Calculated properties

r²SCANh predicts that GaAl3P2Sb2 (space group R3m) has a computed smallest direct gap of 0.641 eV. DD-RSH-CAM gives GaCsRbF$_5$ (space group Pmmm) a computed smallest direct gap of 12.53 eV. HSE predicts that aluminum tantalate (space group C2/c) has a computed smallest direct gap of 5.049 eV. HSE gives Ga$_3$CuP$_2$Te$_2$ (space group P-4m2) a computed smallest direct gap of 1.219 eV. DD-r²SCANH predicts that ordered Mo$_{0.75}$W$_{0.25}$O$_3$ (space group Cm) has a computed smallest direct gap of 2.928 eV. LDA gives FeVSb (space group F-43m) a computed smallest direct gap of 0.944 eV. HSE predicts that HgCd$_2$Be$_2$Se$_5$ (space group R3m) has a computed smallest direct gap of 1.185 eV. SCAN predicts that ordered Ge$_{0.5}$Si$_{0.5}$C (space group R3m) (-1% uniaxial strain along [0001]) has a computed smallest direct gap of 2.483 eV.